rev-vdW-DF2 predicts that the surface reaction CH3C(O)O_ads → CH2C(O)O_ads + H_ads on single-crystal Mo(321) (remark: not checked against measurements) has an energy of reaction with all species adsorbed separately of -0.31 eV. optB88-vdW//rev-vdW-DF2 predicts that the surface reaction CH3CCH_ads → CH3CC_ads + H_ads on single-crystal Ru(0001) (remark: not checked against measurements) has an energy of reaction with all species adsorbed separately of -0.07 eV. rev-vdW-DF2 predicts that the reaction of adsorbed Zn(C2H5) with adsorbed H to form adsorbed Zn and adsorbed C2H6 on Cu(111) (remark: this method puts whole depositions too far uphill) has an energy of reaction with all species adsorbed separately of -0.33 eV. rev-vdW-DF2 predicts that the reaction COH* → CO* + H* on Ir(211) (remark: not checked against measurements) has an energy of reaction with all species adsorbed separately of -1.14 eV. rev-vdW-DF2//r2SCAN+rVV10 predicts that the reaction PCl3 → PCl2* + Cl* (opening one of the surface's Si-Ge bonds) on Si0.5Ge0.5(100)-2×1 surface with one hydrogen atom bonded to each end of every dimer (A = 1.22 nm² per cell) (remark: not checked against measurements; one random arrangement of the alloy) has a reaction energy from the separated reactants to the adsorbed products, with the surface annealed of -0.87 eV. r2SCAN+rVV10 gives the reaction O-H* + CoCp2 → O-Co(C5H5)* + CpH (CoCp2 = bis(cyclopentadienyl)cobalt) on methylated a-SiO2 representing SiOCH, with surface densities of 2.8 nm⁻² for Si-CH3 and 1.4 nm⁻² for OH (A = 1.45 nm² per cell) (remark: not checked against measurements; its electronic state is in doubt; one patch of a glass that a learned potential made; the slab may have a lower form) an E(separated products) − E(separated reactants) of 0.81 eV and a ΔE_des (gaseous product) of 1.24 eV. r2SCAN+rVV10//rev-vdW-DF2 gives the decomposition of chemisorbed or physisorbed Al(CH3)3Cl to surface-bound Al(CH3)3 and Cl on Al/Ir-terminated IrAl(110) (remark: this method puts whole depositions too far uphill; a bond is so stretched that an adsorbate may be little more than its pieces) an energy of reaction with all species adsorbed separately of -0.46 eV. RPBE//rev-vdW-DF2 predicts that the reaction AlH3Cl* → AlH3* + Cl* on Al/Ni-terminated NiAl(110) (remark: this method puts whole depositions too far uphill) has an energy of reaction with all species adsorbed separately of 0.79 eV. optB88-vdW//rev-vdW-DF2 gives the Langmuir–Hinshelwood step Zn(C2H5)* + RhF6* → Zn(C2H5)F* + RhF5* on Rh(111) (remark: this method puts whole depositions too far uphill) an energy of reaction with all species adsorbed separately of -1.34 eV. optB88-vdW//rev-vdW-DF2 predicts that the elementary step CH3N(C)CH2* → CH3NC* + CH2* on CoAl(110) with mixed Al/Co termination (remark: not checked against measurements) has an energy of reaction with all species adsorbed separately of -0.22 eV. r2SCAN+rVV10//rev-vdW-DF2 gives CH2CHCH2_ad → CH2CHCH_ad + H_ad on δ-Ni2Si (100) (Ni-terminated, axes b < a < c) (remark: not checked against measurements) an energy of reaction with all species adsorbed separately of 0.54 eV. r2SCAN+rVV10 predicts that the etch step (*Cl)3(*O)(*OH)HfCl → the surface without it + HfCl4(g) (HfCl4 leaving; once the site has reacted with 4 HCl) on clean (001)-oriented slab of monoclinic HfO2 (surface area of 1.06 nm² per cell) (remark: not checked against measurements; it's only for a move to another site; the surface is metastable, as it has a lower form) has a reaction energy with the adsorbed products as the final state of -0.97 eV. rev-vdW-DF2 gives the reaction SiHCl* → SiCl* + H* on Si-terminated ZrSi2(021) (axes c < a < b) (remark: not checked against measurements) an energy of reaction with all species adsorbed separately of -0.63 eV. optB88-vdW//r2SCAN+rVV10 predicts that the reaction HfCl4 → HfCl3* + Cl* at a full inhibitor layer of methanethiol (bound by MeSH → CH3S* + ½ H2; 8.1 per nm²), less one molecule per cell, on bare W(110) slab (A = 1.48 nm² per cell) (remark: not checked against measurements; a product has no bond to the surface, and might desorb; other bonds change too; the inhibitors move aside, over an unknown barrier; the reference layer relaxed to a lower form) has a reaction energy before product desorption, relative to the separated reactants of -0.61 eV. r2SCAN+rVV10//rev-vdW-DF2 predicts that cleavage of hydrogen from surface-bound HCN, with CN and H both staying adsorbed, on Al3Ta(110) terminated by aluminum (remark: not checked against measurements) has an energy of reaction with all species adsorbed separately of 0.41 eV. optB88-vdW//rev-vdW-DF2 predicts that the reaction SiH3SiHSiH3* → SiH3SiH* + SiH3* on Si/Ti-terminated C54-TiSi2(131) (axes a < b < c) (remark: not checked against measurements; an adsorbate has partly split) has an energy of reaction with all species adsorbed separately of -0.72 eV. ωB97M-V//r2SCAN+rVV10 predicts that the reaction O-H* + HfCp(OMe)3 → O-Hf(OMe)3* + CpH (HfCp(OMe)3 = (cyclopentadienyl)trimethoxohafnium) on amorphous Ta2O5 with 4.7 OH per nm² (1.27 nm² cell) (remark: not checked against measurements; one patch of a glass that a learned potential made; the slab has a lower form) has a reaction energy before product desorption, relative to the separated reactants of -1.75 eV, an E(separated products) − E(separated reactants) of -1.27 eV and a ΔE_des (gaseous product) of 0.48 eV. r2SCAN+rVV10//rev-vdW-DF2 predicts that the decomposition Al(CH3)3Cl* → Al(CH3)3* + Cl* over Al-terminated γ-TiAl(110) (remark: this method puts whole depositions too far uphill; the slab's lower magnetic state isn't used) has an energy of reaction with all species adsorbed separately of -0.31 eV. PBE0-D3(BJ) on r2SCAN+rVV10 geometries predicts that the reaction Hf-O + H2O → Hf-OH + H-O of one molecule with one Hf-O bond in amorphous HfSiO4 (at one 2.01 Å bond picked for a low transition state, with the attacked Hf bonded to 6 O, and the leaving O to 1 Si and 1 Hf at an angle of 103° to the bond) (remark: the same calculation in r2SCAN+rVV10 missed its lab check on reaction energies; a learned potential made the glass; other bonds change too; the search is unsure in glasses with a metal; the attacked bond doesn't fully break) has a reaction energy ΔE referenced to the isolated molecule and the bare glass, negative if favorable of -1.33 eV. rev-vdW-DF2 gives the reaction CHNH* → CH* + NH* on Al-terminated RuAl(100) (remark: not checked against measurements) an energy of reaction with all species adsorbed separately of 0.43 eV. RPBE//r2SCAN+rVV10 gives the reaction BuSH → C4H9S* + H* (by C-H scission; BuSH = butanethiol) on bare Pt(111) slab (A = 1.07 nm² per cell) (remark: not checked against measurements; its electronic state is in doubt) a reaction energy from the separated reactants to the adsorbed products, with the surface annealed of 0.07 eV. RPBE//rev-vdW-DF2 gives the reaction Ti(CH3NCH2)(N(CH3)2)* → Ti(N(CH3)2)* + CH3NCH2* on N/Ti-terminated TiN(100) (remark: this method puts whole depositions too far uphill) an energy of reaction with all species adsorbed separately of 2.02 eV. RPBE//rev-vdW-DF2 gives the reaction CH2OH* → CHOH* + H* on Si-terminated PtSi(011) (axes b < a < c) (remark: not checked against measurements) an energy of reaction with all species adsorbed separately of 0.46 eV. RPBE//rev-vdW-DF2 gives the conversion of Al(CH3CH(CH2)CH3)F(ad) to AlF(ad) + CH3CH(CH2)CH3(ad) on the mixed Al/Rh termination of RhAl(110) (remark: this method puts whole depositions too far uphill) an energy of reaction with all species adsorbed separately of 0.27 eV. PBE0-D3(BJ) on r2SCAN+rVV10 geometries gives the reaction B-O + H2O → B-OH + H-O of one molecule with one B-O bond in borosilicate glass with an atomic ratio B:Si = 4:15 (modeled as Si30B8O72) (scissile bond of 1.37 Å chosen to give a low-energy product, attacked B center 3-fold coordinated by O, departing O 2-fold by B with a bond angle of 130°) (remark: the same calculation in r2SCAN+rVV10 missed its lab check on reaction energies; the glass is a bond-switching model) a reaction energy ΔE referenced to the isolated molecule and the bare glass, negative if favorable of -0.81 eV. RPBE//rev-vdW-DF2 predicts that Cl transfer to the surface, SiClOC(CH3)(CHC(CH3)(O))* → SiOC(CH3)(CHC(CH3)(O))* + Cl*, on Ni/Si-terminated NiSi(111) (remark: not checked against measurements; the surface itself rearranges) has an energy of reaction with all species adsorbed separately of -0.69 eV. optB88-vdW//rev-vdW-DF2 predicts that the reaction Mo(N(CH3)2)2* + H* → Mo(N(CH3)2)* + HN(CH3)2* on Si-terminated tetragonal MoSi2(112) (remark: this method puts whole depositions too far uphill) has an energy of reaction with all species adsorbed separately of 0.71 eV. r2SCAN+rVV10//rev-vdW-DF2 predicts that the formation of CH2C(C)CH2* and H* from CH2C(CH)CH2* on the Mo/N-terminated β-Mo2N(001) slab (remark: not checked against measurements; the program warned about an electronic state) has an energy of reaction with all species adsorbed separately of -0.10 eV. RPBE//rev-vdW-DF2 gives the reaction Al(N(CH3)2)(C2H5)2* → Al(N(CH3)2)(C2H5)* + C2H5* on Al-terminated Al3Ti(110) (remark: this method puts whole depositions too far uphill) an energy of reaction with all species adsorbed separately of -0.35 eV. optB88-vdW//rev-vdW-DF2 gives the reaction NH2* + NH* → NH3* + N* on N-terminated ε-TaN(10-11) (remark: not checked against measurements) an energy of reaction with all species adsorbed separately of 1.19 eV. RPBE//rev-vdW-DF2 predicts that the reaction chain-C6* → 2 CCC* on Si-terminated MnP-type RhSi(011) (axes b < a < c) (chain-C6: a chain of bare carbon atoms) (remark: not checked against measurements) has an energy of reaction with all species adsorbed separately of 1.29 eV.